Task: estimate the r2SCAN+D4 result for a 2D sheet of brucite MgH₂O₂ (5 ML).
Answer: ionization energy 4.7 eV

Q: What does PBE0@PBE give for a 2D sheet of r-BN (5 ML) (remark: doubtful)?
A: The ionization energy is 6.5 eV.

Q: What does r2SCAN+D3(BJ) give for a (11-20) slab of sodium tin nitride (NaSnN) in P6₃mc, hexagonal (5.0 Å slab)?
A: The ionization energy is 3.8 eV.

Q: What does LDA give for a (100) slab of magnesium zinc oxide (Mg₃Zn₂O₅) in C2/m, monoclinic (4.3 Å slab)?
A: The ionization energy is 4.3 eV.

Q: What does LDA give for a 2D sheet of cadmium lead oxide (CdPb₃O₄) in P4mm, tetragonal (number of layers: 1)?
A: The ionization energy is 4.3 eV.

Q: What does PBEsol give for the 2H-GaP (10-10) surface (6.6 Å slab)?
A: The ionization energy is 5.3 eV.
When GaP (F-43m) is measured, the ionisation energy is 6.01 eV.

Task: estimate the LDA result for a 2D sheet of GeS₂ in P4₂/nmc, tetragonal (2 ML).
Answer: ionization energy 5.8 eV

Task: estimate the PBE+D3(BJ) result for a 2D sheet of h-GaTe (2 ML).
Answer: ionization energy 4.9 eV
Measurements on GaTe (C2/m) find an ionisation energy of 4.95 eV.

Task: estimate the LDA result for a 2D sheet of BiSbTe₃ in P2₁/m, monoclinic (2 ML).
Answer: ionization energy 5.1 eV

Q: What does PBE give for a (11-20) slab of sodium beryllium arsenide (NaBeAs) in P6₃/mmc, hexagonal (7.6 Å slab)?
A: The ionization energy is 4.4 eV.

Q: What does LDA give for the (100) surface of Pb5Se3Te2 in C2/m (19.1 Å film)?
A: The ionization energy is 4.9 eV.

Q: What does PBE give for the cubic SrF₂ (111) surface in Fm-3m, cubic (13.5 Å slab)?
A: The ionization energy is 7.7 eV.
Experimentally, SrF2 (Fm-3m) has an ionisation energy of 10.96 eV (printed as work function, counted from valence band top).

Task: estimate the HSE06@PBE result for a (11-20) slab of magnesium cadmium telluride (MgCdTe₂) in P3m1, trigonal (4.6 Å slab).
Answer: ionization energy 6.3 eV

Q: What does r2SCAN give for the Ga₅P₄As (11-20) surface in R3m, rhombohedral (5.9 Å slab)?
A: The ionization energy is 5.6 eV.

Q: What does HSE06 give for the hexagonal-diamond Ge (11-20) surface (d_slab = 8.0 Å, hydrogen termination)?
A: The ionization energy is 5.1 eV.

Task: estimate the HSE06@PBE result for the Al₂PAs (11-20) surface in P3m1, trigonal (15.7 Å slab).
Answer: ionization energy 5.8 eV